Cr2 Mg1 O4 (Fd$\bar{3}$m, cubic) by PBEsol+DMFT at 600 K → magnetic-ion PDOS normalized to the total DOS at the poorer DMFT gap edge (0 when the gap is absent or determined by a wide band) 82 %, DMFT average long-lived local moment per Cr atom 2.9 Bohr magnetons
C18 Cu1 Lu10 Mn12 (I$\bar{4}$3m, cubic), double counting: fixed, kelvin: 600 by PBEsol+DMFT at 600 K with a fixed double counting → magnetic-ion PDOS normalized to the total DOS at the poorer DMFT gap edge (0 when the gap is absent or determined by a wide band) 0.0 %, DMFT average long-lived local moment per Mn atom 0.3 Bohr magnetons
F3 Fe1 Fr1 (C2/c, monoclinic), double counting: following, kelvin: 600 by PBEsol+DMFT at 600 K → magnetic-ion PDOS normalized to the total DOS at the poorer DMFT gap edge (0 when the gap is absent or determined by a wide band) 96 %
Al1 B2 Cr1 O6 (R$\bar{3}$, rhombohedral), u: 5.7, double counting: following, kelvin: 600 by PBEsol+DMFT at 600 K with U = 5.7 eV → magnetic-ion PDOS normalized to the total DOS at the poorer DMFT gap edge (0 when the gap is absent or determined by a wide band) 79 %
Al1 Sb2 Ti5 (I4/mcm, tetragonal) by PBEsol+DMFT at 600 K with a fixed double counting → magnetic-ion PDOS normalized to the total DOS at the poorer DMFT gap edge (0 when the gap is absent or determined by a wide band) 0.0 %
Sr2FeO4 (I4/mmm), double counting: following, kelvin: 600 by PBEsol+DMFT at 600 K → magnetic-ion PDOS normalized to the total DOS at the poorer DMFT gap edge (0 when the gap is absent or determined by a wide band) 0.0 %
Mn1 O2 (Fd$\bar{3}$m, cubic), double counting: following, kelvin: 600 by PBEsol+DMFT at 600 K → magnetic-ion PDOS normalized to the total DOS at the poorer DMFT gap edge (0 when the gap is absent or determined by a wide band) 57 %, DMFT average long-lived local moment per Mn atom 2.9 Bohr magnetons
O3 Tc1 (P6/mmm, hexagonal), double counting: following, kelvin: 600 by PBEsol+DMFT at 600 K → magnetic-ion PDOS normalized to the total DOS at the poorer DMFT gap edge (0 when the gap is absent or determined by a wide band) 0.0 %
CdI2-type TiCl$_2$ (P$\bar{3}$m1, trigonal), double counting: following, kelvin: 600 by PBEsol+DMFT at 600 K → magnetic-ion PDOS normalized to the total DOS at the poorer DMFT gap edge (0 when the gap is absent or determined by a wide band) 94 %
paraelectric hexagonal YMnO$_3$ by PBEsol+DMFT at 600 K → magnetic-ion PDOS normalized to the total DOS at the poorer DMFT gap edge (0 when the gap is absent or determined by a wide band) 65 %, DMFT average long-lived local moment per Mn atom 3.9 Bohr magnetons
Cr1 Cu1 F6 (R$\bar{3}$, rhombohedral), double counting: following, kelvin: 600 by PBEsol+DMFT at 600 K → magnetic-ion PDOS normalized to the total DOS at the poorer DMFT gap edge (0 when the gap is absent or determined by a wide band) 77 %
Cr1 Lu1 O3 (Pnma, orthorhombic) by PBEsol+DMFT at 600 K → magnetic-ion PDOS normalized to the total DOS at the poorer DMFT gap edge (0 when the gap is absent or determined by a wide band) 78 %, DMFT average long-lived local moment per Cr atom 2.9 Bohr magnetons